First-principles data

compound  system  functional  remark  segregation energy relative to a substitutional site in bulk TiSi2 (negative = favorable segregation) [eV]
P substituting for Ti at the (113) twin boundary in C54 TiSi2  substituting on the most open Ti site, one solute atom per 0.72 nm², with a the shortest axis and c the longest  r²SCAN  not checked against measurements; the solute relaxes over 1 Å off that site  -1.94